Calculated properties

OH-covered Cu2O(100) (5.6 bridging OH per nm²), a model for native Cu oxide, reaction HfCl4 → HfCl3* + Cl* at a full inhibitor layer of ethanol (bound by EtOH + OH* → C2H5O* + H2O; 5.6 per nm²), less one molecule per cell,, 1.43 nm² periodic slab model by r²SCAN+rVV10 -> TS bond length of the reacting Hf–O pair 2.11 Å, TS bond length of the reacting Cl–Cu pair 2.58 Å, TS bond length of the reacting Hf–Cl pair 2.47 Å, TS bond length of the reacting O–Cu pair 2.28 Å
H-terminated Si(001)-(2×1) with a nearby top-layer Sb atom (one atom, nearest equivalent site not bonded to the reaction site), reaction H* + H* → H2(g) (recombinative desorption) at neighbouring atoms of two dimers in one row (Si-H and Si-H), Sb with no H attached, in-plane cell area 2.36 nm2 by HSE06-D3(BJ)//r²SCAN+rVV10 (remark: r2SCAN+rVV10 missed its lab check on barriers) -> activation energy 2.31 eV, reverse activation barrier measured from the adsorbed final state 0.06 eV, overall kinetic barrier for reaction and desorption (largest cumulative climb between any state and a later one) 2.33 eV
TiN (100), bare, reaction [C4H9S]* + Hf(NMe2)4 → NMe2* + [C4H9S]Hf(NMe2)3 (Hf(NMe2)4 = tetrakis(dimethylamido)hafnium) at a full inhibitor layer of butanethiol (bound by BuSH → C4H9S* + ½ H2; 5.6 per nm²), less one molecule per cell,, 1.78 nm² periodic slab model by r²SCAN+rVV10 (remark: not checked against measurements; from a constrained structure, not a true saddle; its electronic state is in doubt; the reference layer relaxed to a lower form) -> activation energy from the adsorbed state 3.19 eV
tetragonal Mo2N (space group I41/amd), Si diffusing interstitially by r²SCAN -> QTAIM charge of Si in the ground-state configuration -0.12 e, magnetic moment of Si in the lowest-energy state 0.0 μ_B, defect relaxation volume in the ground state 17.5 Å³, minimum Si-Mo distance in the ground state 2.26 Å, minimum Si-N distance in the ground state 2.86 Å